{"compound": "bare W(110)", "system": "reaction Ru(EtCp)2 → C14H17Ru* + H* (by C-H scission; Ru(EtCp)2 = bis(ethylcyclopentadienyl)ruthenium) at a full inhibitor layer of acetylacetone (enol) (bound by Hacac → C5H7O2* + ½ H2; 2.7 per nm²), less one molecule per cell,, 1.48 nm² cell", "method": "r2SCAN+rVV10", "remark": "not checked against measurements; a spectator ligand has slipped on or left its metal", "ETS relative to the separated reactants [eV]": -1.03, "surface reaction barrier starting from the adsorbed state [eV]": 0.55, "ΔETS = ETS(with inhibitor) − ETS(without inhibitor), best site on each surface [eV]": 2.99, "energy of the adsorbed products relative to the separated reactants [eV]": -1.98}
{"compound": "bare Cu(111) surface", "system": "reaction Ru(EtCp)2 → C14H17Ru* + H* (by C-H scission; Ru(EtCp)2 = bis(ethylcyclopentadienyl)ruthenium) at a full inhibitor layer of butylphosphonic acid (bound by BuPO3H2 → PC4H10O3* + ½ H2; 5.4 per nm²), less one molecule per cell,, lateral cell area: 1.48 nm²", "method": "rev-vdW-DF2//r2SCAN+rVV10", "remark": "not checked against measurements; an unconfirmed saddle; the inhibitors move aside, over an unknown barrier; the reference layer relaxed to a lower form", "ETS relative to the separated reactants [eV]": 2.55, "surface reaction barrier starting from the adsorbed state [eV]": 2.99, "ΔETS = ETS(with inhibitor) − ETS(without inhibitor), best site on each surface [eV]": 2.21}